alpha-quartz SiO<sub>2</sub>, interstitial boron, overall spin moment 0 μB when the defect charge is +1, 1 μB when it is 0, metastable arrangement when it is 0 by r2SCAN (remark: one charge is never the lowest (negative U); this method missed its lab check) → ε(+/0) − E<sub>v</sub> 5.70 eV, E<sub>c</sub> − ε(+/0) 0.90 eV
wurtzite AlN, beryllium–carbon defect pair (Be<sub>Al</sub>–C<sub>N</sub>), charge +1, spin 1/2, about Cs symmetry, nucleus: Al with 3 N at 1.86 to 1.88 Å and 1 C at 1.94 Å, 1.94 Å from the atom with the most spin by PBEsol on HSE06 geometries (remark: this charge is never the stable one; the isotropic part lacks core polarization) → ²⁷Al isotropic hyperfine coupling constant -16.9 MHz, ²⁷Al dipolar hyperfine coupling b (A<sub>∥</sub> = a<sub>iso</sub> + 2b) -0.46 MHz
monoclinic ZrO<sub>2</sub>, magnesium–titanium defect pair (Mg<sub>Zr</sub>–Ti<sub>Zr</sub>), charge -1, spin 1/2, about C1 symmetry, nucleus: Zr with 7 O at 2.03 to 2.26 Å, 2.21 Å from the atom with the most spin by PBEsol on HSE06 geometries (remark: this charge is never the stable one; the isotropic part is numerically unsure by about 3 MHz; the isotropic part lacks core polarization) → isotropic component of the ⁹¹Zr hyperfine tensor 8.34 MHz
6-atom Ta cluster on the Rh(111) surface, most stable cluster geometry obtained, surface reaction not included by RPBE (remark: the same calculation in r2SCAN+rVV10 missed its lab check; a larger cell may hold a lower, longer shape) → island binding energy per atom with respect to well-separated adatoms (> 0 if bound) -0.20 eV, energy to remove one atom from the cluster as an isolated adatom -0.03 eV, energy per atom above the bulk-metal reference 0.41 eV, cohesive energy per atom of the adsorbed cluster, including its bonding to the surface, vs. free atoms (positive = bound) 7.06 eV, binding energy relative to separate adsorbed clusters of 4 and 2 atoms (positive if bound) 0.21 eV, binding energy relative to separate adsorbed clusters of 3 and 3 atoms (positive if bound) 0.49 eV
gas-phase dissociation CuF(hfac)⁺ → Cu(hfac)⁺ + F, hfac: hexafluoroacetylacetonato by ωB97M-V//ωB97X-D3(BJ) (remark: not checked against measurements; a ground state's spin is unsure) → dissociation energy (T = 0 K) 2.44 eV
amorphous In-Ga-Zn-O (In:Ga:Zn = 2:1:3), O atom (bonded to 1 In, 1 Ga and 2 Zn; 3.12 Å from the defect) at interstitial H (charge -1; as a hydroxyl; nearest metals Zn at 2.4 Å, Ga at 2.4 Å, In at 2.6 Å, In at 2.8 Å and Zn at 3.0 Å) by r2SCAN (remark: such values missed their lab check; a learned potential made the glass; metals trap two of the electrons, and in HSE06 such forms are almost never as stable as charge +1) → ¹⁷O quadrupole coupling C_Q (eQV_zz/h) 3.52 MHz, η (EFG) 0.71
wurtzite GaN (P6<sub>3</sub>mc), cadmium–cadmium defect pair (Cd<sub>Ga</sub>–Cd<sub>Ga</sub>), total magnetic moment 2 μB for q = 0 and 1 μB for q = -1 by HISS (remark: such values missed their lab check) → emission FWHM at 0 K for electron capture in charge state 0 0.41 eV
diamond-cubic Ge, vacancy–oxygen defect pair (Va<sub>Ge</sub>–O<sub>i</sub>), total magnetic moment 1 μB for q = -1 and 0 μB for q = -2 by DD-r2SCAN (remark: such values missed their lab check) → vertical photoionisation energy for electron release from charge state -2 0.27 eV, vertical luminescence energy for valence-band hole capture, initial defect charge -2 0.43 eV, vertical optical transition energy for hole ionization at q = -1 0.67 eV
reaction Mo((CH3)3CN)2(N(CH3)2)2* → Mo((CH3)3CN)(N(CH3)2)2* + (CH3)3CN* on Mo(110) precovered with 2.3 (CH3)3CN per nm², in-plane cell area 1.75 nm² by r2SCAN+rVV10//rev-vdW-DF2 (remark: the same calculation in rev-vdW-DF2 missed its lab check on clean surfaces' barriers) → reaction barrier measured from the adsorbed reactant 0.89 eV
amorphous In-Ga-Zn oxide (In:Ga:Zn = 3:1:2), O atom (neighbours Ga at 1.87 Å (which has 4 O), Zn at 2.19 Å (4 O), In at 2.31 Å (5 O), In at 2.35 Å (5 O); 2.79 Å from the defect) at an O vacancy (charge +2; the missing O was bonded to 3 In and 1 Zn; nearest metals In at 2.4 Å, In at 2.4 Å, In at 2.4 Å, Zn at 2.9 Å and In at 3.2 Å), 1 eV broadening, energy scale calibrated to ZnO's measured peak by r2SCAN with half a core hole (remark: such values missed their lab check; a learned potential made the glass) → oxygen K-edge XAS onset (0.25 Mb cross-section threshold) 531.25 eV, E<sub>centroid</sub> (O K-edge XAS, 528–548 eV) 538.51 eV, O K-edge XAS peak position (1st of 3 peaks) 533.8 eV, photon energy of O K-edge absorption peak 2 of 3 540.3 eV, oxygen K-edge NEXAFS peak position (3rd peak out of 3) 545.5 eV
chlorinated (-111)-oriented slab of monoclinic HfO<sub>2</sub> with 9.2 × 10¹⁴ chlorine atoms per cm², ligand transfer Cl* + Zn(CH3)2 → CH3* + ZnCl(CH3), which hands CH3 to a top Hf atom (originally bonded to 4 O and 3 Cl), surface area of 1.31 nm² per cell by ωB97M-V//r2SCAN+rVV10 (remark: not checked against measurements; a far lower form of the product probably exists; includes the strain of a crowded layer) → reaction energy from the separated reactants to the adsorbed products, before desorption 0.51 eV
adsorbate-free Ni(100), etch step CF4(g) → CF3 (on 3 Ni) + F (on 2 Ni) (CF4 breaking its C-F bond), surface area of 0.96 nm² per cell by transition-state theory on RPBE//r2SCAN+rVV10 (remark: not checked against measurements) → log10 of the rate in s⁻¹ at which a free site reacts over the barrier with the gas at 1 Torr, 25 °C -26.8, log10 of the rate in s⁻¹ at which a free site reacts over the barrier with the gas at 1 Torr, 250 °C -13.6, log10 of the rate in s⁻¹ at which a free site reacts over the barrier with the gas at 1 Torr, 600 °C -6.4
(01-12) facet of InF<sub>3</sub>, ligand transfer F* + Zn(CH3)2 → CH3* + ZnF(CH3), which hands CH3 to a top In atom (originally bonded to 6 F), surface area of 1.17 nm² per cell by RPBE//r2SCAN+rVV10 (remark: r2SCAN+rVV10 missed its lab check on barriers; a barrierless path may exist; a lower path may exist; the product has a lower form; the saddle may be that of another motion) → overall activation barrier including product desorption (maximum energy increase from any state to a subsequent one) 0.96 eV
Al2SiO5 on GaN(0001), Ga dangling bond (backed by three N) with Ge in place of the Ga (charge +1; spin moment 1 μB; 0.9 Å into the GaN from the interface at the Ga face (0001) of GaN; nearest its centre are Ge at 0.0 Å, N at 1.9 Å and N at 1.9 Å) in a stack by PBEsol on HSE06 geometries (remark: atoms' shifts narrowly missed their lab check; one small model of the interface) → initial-state N 1s binding energy shift due to the defect, for a single atom 3.3 Å from the defect centre 0.45 eV, defect-induced ΔE<sub>B</sub>(Ga 2p) (initial state, averaged over 2 atoms 3.3 Å from the defect center) 0.48 eV, initial-state O 1s binding energy shift due to the defect, for a single atom 3.6 Å from the defect centre 0.38 eV, initial-state O 1s binding energy shift due to the defect, for a single atom 3.7 Å from the defect centre 0.41 eV
C (Fd-3m), substitutional indium, charge 0, spin 1/2, about C3v symmetry, nucleus: C with 3 C at 1.49 Å and 1 In at 1.95 Å, with the most spin by HSE06 → ¹³C Fermi contact term a 61.8 MHz, anisotropic ¹³C HFC A<sub>aniso</sub> (A∥ = A<sub>iso</sub> + 2A_aniso) 53.4 MHz, atomic spin population (Voronoi partitioning) 0.434 electrons, spin-up minus spin-down s occupation in the atom's PAW sphere 0.018 electrons, local p-channel spin population (PAW-sphere projection) 0.289 electrons
H monomer on bare TiC(100) by rev-vdW-DF2 (remark: not checked against measurements) → adatom adsorption energy, E<sub>ads</sub> = E(slab+atom) − E(slab) − E(atom) -2.884 eV
θ-Al<sub>2</sub>O<sub>3</sub> (C2/m), silicon–silicon defect pair (Si<sub>Al</sub>–Si<sub>Al</sub>), charge -1, spin 1/2, on the Al site with 4 O at a mean 1.77 Å and the Al site with 6 O at a mean 1.93 Å, about Cs symmetry, nucleus: Al with 4 O at 1.77 to 1.82 Å, 2.72 Å from the atom with the most spin, mean of 2 alike by DD-PBE0 on HSE06 geometries (remark: this charge is never the stable one; the isotropic part lacks core polarization) → ²⁷Al isotropic hyperfine coupling constant 73.9 MHz, ²⁷Al dipolar hyperfine coupling b (A<sub>∥</sub> = a<sub>iso</sub> + 2b) 11.8 MHz
unsaturated Si bond on an Si atom bonded to one Ge, one O and one Si near the interface of HfO<sub>2</sub>/SiO<sub>2</sub> on Si<sub>0.5</sub>Ge<sub>0.5</sub>(001) with the in-plane lattice constant of Si, 0.4 Å into the Si0.5Ge0.5 from interface 4, the lower (001) face of Si0.5Ge0.5 against SiO2, total charge +1, reaction: Si-H → bare Si + H in a nearby bond by HISS (remark: one path at one site in one model; the same calculation in HSE06 missed its lab check) → TS energy w.r.t. neutral passivated site + h⁺ at E<sub>VBM</sub>(Si<sub>0.5</sub>Ge<sub>0.5</sub>) 3.07 eV, final-state energy relative to the neutral passivated site and a hole at the Si<sub>0.5</sub>Ge<sub>0.5</sub> valence-band maximum 2.05 eV
gaseous BCl3(PMe3), name: trichloro(trimethylphosphine)boron by G0W0@ωB97X-D3(BJ)//ωB97X-D3(BJ) → electron binding energy of occupied level 7, numbered downward from the highest with degenerate levels taken together 13.8 eV, electron binding energy of occupied level 8, numbered downward from the highest with degenerate levels taken together 14.8 eV, electron binding energy of occupied level 9, numbered downward from the highest with degenerate levels taken together 15.4 eV, electron binding energy of occupied level 10, numbered downward from the highest with degenerate levels taken together 15.9 eV, electron binding energy of occupied level 11, numbered downward from the highest with degenerate levels taken together 16.1 eV, electron binding energy of occupied level 12, numbered downward from the highest with degenerate levels taken together 16.8 eV
amorphous indium gallium oxide with an atomic In:Ga ratio of 1:2, O atom (of a hydroxyl; neighbours In at 2.13 Å (which has 6 O), In at 2.17 Å (6 O); H at 0.980 Å; 0.98 Å from the defect) at interstitial H (charge +1; as a hydroxyl; nearest metals Ga at 2.4 Å, In at 2.5 Å, Ga at 2.6 Å, In at 2.7 Å and Ga at 2.8 Å) by r2SCAN with a full core hole (remark: such values missed their lab check; a learned potential made the glass) → O K-edge absorption onset shift relative to the same atom without the defect 1.70 eV, O K-edge XAS centroid shift vs. the same atom in the defect-free structure 1.01 eV
beta-Ga2O3 (C2/m), Be on Ga's site next to F on O's site, charge +1, spin 1/2, on the Ga site with 4 O at a mean 1.84 Å and the O site with 3 Ga at a mean 1.91 Å, about C1 symmetry, nucleus: O with 1 Be at 1.74 Å and 2 Ga at 1.93 to 2.13 Å, with the most spin by r2SCAN on HSE06 geometries → C<sub>Q</sub>(¹⁷O) -8.28 MHz, atomic spin population (Voronoi partitioning) 0.663 electrons
h-BN (P6<sub>3</sub>/mmc), beryllium–carbon defect pair (Be<sub>B</sub>–C<sub>N</sub>), at the measured lattice, charge +1, spin 1/2, about Cs symmetry, nucleus: B with 2 N at 1.43 to 1.44 Å and 1 C at 1.53 Å, 2.94 Å from the atom with the most spin, mean of 2 alike by HSE06 → ¹¹B quadrupolar coupling constant C<sub>Q</sub> 4.01 MHz, quadrupole asymmetry parameter 0.10, atomic spin population (Voronoi partitioning) -0.001 electrons, spin-up minus spin-down s occupation in the atom's PAW sphere 0.002 electrons, local p-channel spin population (PAW-sphere projection) 0.008 electrons
reaction Si3H8* → SiH3SiH2* + SiH3* on Si-terminated tetragonal MoSi2(112) precovered with 3.6 (Cp) per nm², in-plane cell area 1.65 nm² by optB88-vdW//rev-vdW-DF2 (remark: the same calculation in rev-vdW-DF2 missed its lab check on clean surfaces' barriers; the layer rearranges into a higher form than its reference, and a lower one may exist; the barrier may be too high, as the path starts above the reactants' lowest state; the search may have missed a lower arrangement of the layer) → E<sub>TS</sub> − E(separately adsorbed products) 1.49 eV
an O vacancy with added 2 F near the interface of Si4O5N2 on Si(001), 0.6 Å into the Si from interface 2 by HISS (remark: one site in one model; a nearby site is lower; a lower state of another sort isn't counted; the same calculation in HSE06 missed its lab check) → thermodynamic charge-state transition energy (+2/0) from the top of the silicon valence band 0.00 eV
MgZnO<sub>2</sub>:Sn (space group Pmc2₁) with Sn substituting 12.5% of Mg, [Sn_Mg] = 2.6×10²¹ cm⁻³, non-SOC calculation, ordered alloy host at its undoped r2SCAN lattice constants, periodic neutral impurity array by HSE06 on r2SCAN geometries (remark: not checked against measurements) → theoretical E<sub>g</sub> (undoped host) 3.845 eV
gas-phase reaction Ta(CH<sub>3</sub>)<sub>3</sub>ClF + HF → Ta(CH<sub>3</sub>)<sub>3</sub>F<sub>2</sub> + HCl by ωB97X-D3(BJ) → length of the newly formed H–Cl bond in the second product 1.28 angstrom, H–Cl Mayer bond order in the second product (new bond) 0.99
Si0.5Ge0.5(100)-(2×1), with one Cl on each dimer atom, etch step (*Si)SiCl3 + Cl(g) → *Si• + SiCl4(g) (Cl• breaking the last Si-Si back bond; once the site has reacted with 2 Cl2), at a site where one Si atom starts bonded to Cl at 2.05, Cl at 2.06, Cl at 2.06, Si at 2.46 Å, 1.22 nm² cell by transition-state theory on HSE06-D3(BJ)//r2SCAN+rVV10 with a CCSD(T) cluster correction (remark: this method missed its lab check on barriers; includes the strain of a crowded layer; one random arrangement of the alloy; semilocal DFT tends to lower or remove radicals' barriers) → log10 of the kinetic constant in s⁻¹ for the adsorbed molecule passing over the barrier at 25 °C 0.3, log10 of the kinetic constant in s⁻¹ for the adsorbed molecule passing over the barrier at 250 °C 5.4, log10 of the kinetic constant in s⁻¹ for the adsorbed molecule passing over the barrier at 600 °C 8.2
heterostructure of SiO<sub>2</sub> on 4H-SiC with (1-100) substrate orientation, O atom (bonded to 1 H at 1.00 Å, 1 C at 1.52 Å and 1 Si at 1.84 Å; bonded to the added H; 1.1 Å into the amorphous SiO2 from the interface) at interstitial H (charge +1; 1.3 Å into the amorphous SiO2 from the interface) in a stack by PBEsol ΔSCF on HSE06 geometries (remark: atoms' shifts narrowly missed their lab check; one small model of the interface) → O 1s CLS vs. mean BE inside defect-free a-SiO<sub>2</sub> 2.52 eV, initial-state component of the O 1s binding-energy shift, referenced to the average peak position inside the pristine a-SiO<sub>2</sub> 3.39 eV, ΔBE(O 1s), final-state component, w.r.t. avg. BE inside defect-free a-SiO<sub>2</sub> -0.87 eV
bare TiN(100), C atom (in C2H5; bonded to 2 H and C, and to Ti of the surface; one of 2 alike) of the adsorbed product of the step ZnEt* → Zn* + Et* (earlier: ZnEt2 dissociates at its bond to Et), coverage 0.86 per nm² by r2SCAN+rVV10 (remark: the product may have lower forms) → C–H bond length 1.10 angstrom, d_C-C 1.52 angstrom, C–Ti(surf) bond length 2.17 angstrom, z − z(top heavy atom of the adsorbate-free surface) 2.3 angstrom
amorphous InGaZnO<sub>4</sub> with a low mass density of 5.53 g cm⁻³, O atom (neighbours Ga at 1.88 Å (which has 4 O), In at 2.01 Å (4 O), Zn at 2.05 Å (4 O)), defect-free, melt-quenched sample 7, broadened by 1 eV, energy scale aligned to the experimental peak of ZnO by LAK with a full core hole on r2SCAN geometries (remark: not checked against measurements; a learned potential made the glass) → peak absorption cross section at the oxygen K edge (1st peak out of 5) 0.35 Mb, σ<sub>abs</sub> at O K-edge peak 2 of 5 0.85 Mb, σ<sub>peak</sub> (O K-edge XAS, peak 3 of 5) 0.93 Mb, O K-edge XAS peak cross-section (peak 4 of 5) 0.48 Mb, O K-edge XAS peak cross-section (peak 5 of 5) 0.37 Mb
vapor-phase protonolysis CpRh(η⁴-C4H6) + CH<sub>3</sub>CH<sub>2</sub>OH → Rh(CH<sub>2</sub>CHCHCH<sub>2</sub>)(CH<sub>3</sub>CH<sub>2</sub>O) + CpH by ωB97X-D3(BJ) → r(Rh–C) of the reacting bond in the first reactant 2.20 angstrom, Mayer bond index for the Rh-C bond that reacts in the first reactant 1.89, Hirshfeld charge of Rh in the first reactant 0.34 e, length of the reacting H–O bond in the second reactant 0.96 angstrom, H–O Mayer bond order in the second reactant (reacting bond) 0.98
first transition state in the aqueous cleavage of the Zn-O bond of Zn(OH)(H2O)2-OSn(OH)3 (a cluster model of an oxide of In, Ga, Zn or Sn, such as IGZO or ITO) by H3PO4, 3 further explicit waters, etchant at 1 mol/L, a path on which the metal first binds the new group; at this point: Zn-O forms by B3LYP-D4/C-PCM (remark: a structure keeps a stray imaginary mode) → imaginary-mode frequency ν<sub>i</sub> (magnitude) 71 cm-1, ∠(forming bond, bond to LG) 83 deg